DFT results

According to PET-OMat-S (machine-learned potential), WMoGe2Si2 [Amm2] (1 + 1 superlattice) has an elastic Debye temperature of 520.7 K.
According to PET-MAD-S 1.6 (machine-learned potential), Ge2SSe [Cm] (remark: doubtful: it relaxed to a cell whose proportions differ from the given one's by over 8%) has an elastic Debye temperature of 236.8 K.
At the DFT (PBEsol) level, NaAgCl2 (sodium silver chloride) [P4/mmm] (1 + 1 superlattice) shows an elastic Debye temperature of 218.5 K.
At the PET-OMAD-S (machine-learned potential) level, CsKSn2P2 (cesium potassium tin phosphide) [P3m1] (1 + 1 superlattice) shows an elastic Debye temperature of 201.5 K.
At the PET-MAD-S 1.6 (machine-learned potential) level, Ga2SbAs [P-4m2] (2 + 2 superlattice) shows an elastic Debye temperature of 286.6 K.
At the PET-OMat-S (machine-learned potential) level, Cd4TeSSe2 [P3m1] (1 + 1 superlattice) shows an elastic Debye temperature of 182.0 K.
According to SevenNet-0 (machine-learned potential), YScIn [P3m1] (2 + 2 superlattice) has an elastic Debye temperature of 148.5 K.
At the PET-OMat-S (machine-learned potential) level, Ni2PtSi [Pmm2] shows an elastic Debye temperature of 258.5 K.
At the PET-MAD-S 1.6 (machine-learned potential) level, WGaB (tungsten gallium boride) [Cmcm] shows an elastic Debye temperature of 498.4 K.
At the PET-OMat-S (machine-learned potential) level, Ni3Sn2Sb2 [Cm] shows an elastic Debye temperature of 278.4 K.
According to SevenNet-0 (machine-learned potential), HfTiTaNbN4 [P2/m] (1 + 1 superlattice) has an elastic Debye temperature of 425.2 K.
At the PET-OMat-S (machine-learned potential) level, InTlCu2Se2S2 [C2] (1 + 1 superlattice) shows an elastic Debye temperature of 218.2 K.
At the MACE-MPA-0 (machine-learned potential) level, GeCAs2O [Cc] shows an elastic Debye temperature of 238.5 K.
At the GFN1-xTB (tight binding) level, Al4P2AsSb [I-4] shows an elastic Debye temperature of 358.6 K.
At the PET-MAD-S 1.6 (machine-learned potential) level, BInP2 [P-4m2] shows an elastic Debye temperature of 462.3 K.
According to MACE-MPA-0 (machine-learned potential), Ni2PtRuSi2Ge2 [Pm] (1 + 1 superlattice) has an elastic Debye temperature of 363.5 K.